Calculated properties

Crystal, Symmetry, Method, Energy of formation [eV/atom]
ordered PtIn1.5Al0.5, Cmmm, PET-OMat-S (machine-learned potential), -0.6